Simulation summary

- the reaction O3* → O2* + O* on Rh(211) precovered with 1.7 (MeCp) per nm², 1.78 nm² cell: harmonic transition-state theory on r²SCAN+rVV10//rev-vdW-DF2 (remark: the same calculation in rev-vdW-DF2 missed its lab check on clean surfaces' barriers; the layer has a lower arrangement that the search missed; no saddle was found on the path; the slab's lower magnetic state isn't used) log10 γ (reaction probability per gas-phase collision with the surface, no blocking by the layer, 300 °C) 0.0
- the reaction HCOOH* → CHOH* + O* on Mo(321) precovered with 10.8 F per nm², 1.11 nm² cell: harmonic transition-state theory on optB88-vdW//rev-vdW-DF2 (remark: the same calculation in rev-vdW-DF2 missed its lab check on clean surfaces' barriers; any barrier to entering the layer is left out) log10 γ (reaction probability per gas-phase collision with the surface, no blocking by the layer, 300 °C) -2.0
- dissociation of adsorbed N2H4 into NH2NH* and H* on Ru(0001) bearing 1.3 1,5-cyclooctadiene per nm², 1.59 nm² cell, cod: 1,5-cyclooctadiene: harmonic transition-state theory on optB88-vdW//rev-vdW-DF2 (remark: the same calculation in rev-vdW-DF2 missed its lab check on clean surfaces' barriers; any barrier to entering the layer is left out) log10 γ (reaction probability per gas-phase collision with the surface, no blocking by the layer, 300 °C) -0.1
- reaction Ir(MeCp)(cod)* → Ir(cod)* + (MeCp)* on Ir(111) precovered with 7.4 O per nm², 1.61 nm² cell, cod: 1,5-cyclooctadiene: harmonic transition-state theory on optB88-vdW//rev-vdW-DF2 (remark: the same calculation in rev-vdW-DF2 missed its lab check on clean surfaces' barriers; any barrier to entering the layer is left out; DFT didn't follow the whole path; may be too fast, as any rise to the separated fragments isn't counted) log10 γ (reaction probability per gas-phase collision with the surface, no blocking by the layer, 300 °C) -3.4